Simulation summary

adsorbed COOH on Rh(211) with preadsorbed CH₂CHCH₂ at 2.8 per nm², slab area 1.07 × 10⁻¹⁴ cm² per cell by rev-vdW-DF2 -> adsorbate net charge from Bader charge analysis -0.33 e, ΔΦ (after minus before adsorption) 0.19 eV, highest unscaled harmonic adsorbate frequency ω_max 3449 cm^-1
RuCl₂(CO)₃ on Al-terminated RuAl(100) with 14.9 preadsorbed Al atoms per nm², slab area 1.61 × 10⁻¹⁴ cm² per cell by rev-vdW-DF2 (remark: the surface itself rearranges; it may split as it lands; the layer is metastable) -> adsorbate net charge from Bader charge analysis -7.69 e, ΔΦ (after minus before adsorption) 0.48 eV, highest unscaled harmonic adsorbate frequency ω_max 1933 cm^-1
SiH₄ adsorbed on Ru/Si-terminated CsCl-type RuSi(110) precovered with 14.4 F per nm², slab area 0.97 × 10⁻¹⁴ cm² per cell by rev-vdW-DF2 (remark: the surface itself rearranges; an adsorbed state may be short-lived; only a state on top of the layer, and a chemisorbed one may have been missed; it may split as it lands; the layer has a lower arrangement that the search missed; may include a further rebuilding of the surface; the layer is metastable) -> adsorbate net charge from Bader charge analysis 0.03 e, ΔΦ (after minus before adsorption) -0.04 eV, highest unscaled harmonic adsorbate frequency ω_max 2188 cm^-1
GeCl₄/Si(111):H, with each top-layer Si bonded to a single H, coverage 0.87 × 10¹⁴ cm⁻², molecular state by r2SCAN+rVV10 -> Q_Bader(adsorbate), net -0.01 e, E_vac(after adsorption) − E_vac(before adsorption) -0.03 eV
CHC adsorbed on Ir(111) with an N precoverage of 3.9 nm⁻², slab area 1.03 × 10⁻¹⁴ cm² per cell by rev-vdW-DF2 -> adsorbate net charge from Bader charge analysis -0.38 e, ΔΦ (after minus before adsorption) -0.36 eV, highest unscaled harmonic adsorbate frequency ω_max 3162 cm^-1
atomic I adsorbed on Si-terminated CoSi2(111) precovered with 5.4 Co per nm², 1.12 nm² cell by rev-vdW-DF2 -> adsorbate net charge from Bader charge analysis -0.22 e, ΔΦ (after minus before adsorption) -0.05 eV, highest unscaled harmonic adsorbate frequency ω_max 95 cm^-1
SiH₂Cl₂ adsorbate on Co/Si-terminated CoSi(100) with a preadsorbed iPr-amd density of 1.3 nm⁻², 1.56 nm² cell, iPr-amd: N,N'-diisopropylacetamidinate by rev-vdW-DF2 (remark: it may split as it lands) -> adsorbate net charge from Bader charge analysis -0.36 e, ΔΦ (after minus before adsorption) 0.31 eV, highest unscaled harmonic adsorbate frequency ω_max 2125 cm^-1
SiH₂Cl₂/Nb(110), clean surface, coverage 0.81 × 10¹⁴ cm⁻², molecular state by r2SCAN+rVV10 (remark: at best metastable, as a reacted form is lower in r2SCAN+rVV10) -> Q_Bader(adsorbate), net -1.24 e, change in surface work function due to the adsorbate -0.02 eV
Al(C2H5)(dmap) adsorbed on Al/Cu-terminated θ-CuAl2(101), dmap: 1-dimethylamino-2-propoxide by rev-vdW-DF2 -> adsorbate net charge from Bader charge analysis 0.34 e, work function change upon adsorption at one adsorbate per 1.88 nm² -1.16 eV, highest unscaled harmonic adsorbate frequency ω_max 3055 cm^-1
SiHCl₃ on silicon-terminated tetragonal WSi₂(112) with a pre-existing CO coverage of 9.6 per nm², slab area 1.24 × 10⁻¹⁴ cm² per cell by rev-vdW-DF2 (remark: the surface itself rearranges; the layer rearranges into a lower form than its reference; the layer has a lower arrangement that the search missed; the search may have missed a lower arrangement of the layer; may include a further rebuilding of the surface; the layer is metastable) -> adsorbate net charge from Bader charge analysis 0.06 e, ΔΦ (after minus before adsorption) -0.48 eV, highest unscaled harmonic adsorbate frequency ω_max 2241 cm^-1
adsorbed atomic Cl on Si-terminated Mo₃Si(110) precovered with 14.8 × 10¹⁴ N atoms/cm², slab area 1.35 × 10⁻¹⁴ cm² per cell by rev-vdW-DF2 (remark: the surface itself rearranges; the layer rearranges into a lower form than its reference; the layer has a lower arrangement that the search missed; may include a further rebuilding of the surface) -> adsorbate net charge from Bader charge analysis -0.72 e, ΔΦ (after minus before adsorption) 0.11 eV, highest unscaled harmonic adsorbate frequency ω_max 316 cm^-1
Hf(MeCp) adsorbed on Hf/N-terminated HfN(100) by rev-vdW-DF2 -> adsorbate net charge from Bader charge analysis 0.22 e, work function change upon adsorption at one adsorbate per 1.03 nm² 0.54 eV, highest unscaled harmonic adsorbate frequency ω_max 3150 cm^-1
HCOOH adsorbed on Mo(110) precovered with 1.7 (CH3)3CN per nm², 1.75 nm² cell by rev-vdW-DF2 -> adsorbate net charge from Bader charge analysis -1.03 e, ΔΦ (after minus before adsorption) -0.16 eV, highest unscaled harmonic adsorbate frequency ω_max 3479 cm^-1
NH₂* on TaSi₂(10-12) (Si-terminated) with 7.9 N per nm² pre-adsorbed, slab area 1.53 × 10⁻¹⁴ cm² per cell by rev-vdW-DF2 (remark: the surface itself rearranges; the search may have missed a lower arrangement of the layer; may include a further rebuilding of the surface) -> adsorbate net charge from Bader charge analysis -0.79 e, ΔΦ (after minus before adsorption) -0.26 eV, highest unscaled harmonic adsorbate frequency ω_max 3385 cm^-1
ZnEt2 adsorbed on fluorinated wurtzite ZnO(0001), with 5.6 bridging F per nm², coverage 0.92 × 10¹⁴ cm⁻², molecular state by r2SCAN+rVV10 (remark: the slab has an unscreened polarization field; a bond of the surface opens) -> Q_Bader(adsorbate), net 0.25 e, E_vac(after adsorption) − E_vac(before adsorption) -0.64 eV
CO on chlorinated α-Al₂O₃(0001) (terminal Cl: 5.1 nm⁻², bridging OH: 5.1 nm⁻²), coverage 0.73 × 10¹⁴ cm⁻², molecular state by r2SCAN+rVV10 -> Q_Bader(adsorbate), net 0.00 e, E_vac(after adsorption) − E_vac(before adsorption) -0.16 eV